Sr4Ir4CdInSi2 (I4mm) by DFT-PBEsol (remark: without LO-TO splitting) => highest-frequency Γ mode without LO–TO splitting 382 cm-1
BiTi4Hf4AsSb2 (Amm2) by DFT-HSE06 => average volume per atom 20 Å³ per atom
SnC5Si2 (I-4) by TASK => me* 0.53 m_e
FePt2Zn (P4/mmm) by DFT-PBEsol => bulk modulus 217 GPa
Pb3HgTe4 (P4/mmm) by DFT-r2SCAN => density of states within about 0.2 eV of the Fermi energy 0.362 states/eV per atom
HfSiO4 (I4_1/amd) by vdW-DF-cx => lowest zone-center optical phonon frequency (negative if imaginary) 114.5 cm-1
InZnZrHf (P4mm) by DFT-HSE06 => calculated bandgap energy 0.0 eV
Cd2Hg2ZnS5 (I-4m2), -1.5% biaxial strain in the (001) plane by vdW-DF-cx => average volume per atom 24 Å³ per atom
ZnCdMg2S4 (R3m) by DFT-HSE06 => calculated bandgap energy 3.0 eV
MnW2Se4Te2 (P3m1) by DFT (LDA) (remark: not the ground state) => magnetization M 0.1 μB/atom
IrCuAl2 (Cmme) by r2SCAN+SOC => average volume per atom 13 Å³ per atom
ZrNi4Ag (F-43m), -1.2% biaxial strain in the (001) plane by DFT-PBEsol => average volume per atom 13 Å³ per atom
In2Al5Sb7 (R3m), on the lattice of In2Ga5Sb7 by MGGAC => calculated minimum direct energy gap 1.656 eV
Ga3AlN2Sb2 (Pmm2) by DFT (LDA) (remark: doubtful: it includes the strain energy of another functional's geometry) => formation energy -0.1 eV/atom
BiHfTi2 (P4/mmm) by HSE12s => lowest zone-center optical phonon frequency (negative if imaginary) 99.88 cm-1
Al2O3 (Pbcn) by DD-r2SCANH => calculated bandgap energy 9.5 eV; vs lab value: Al2O3 (α, R-3c): band gap = 8.8 eV (direct)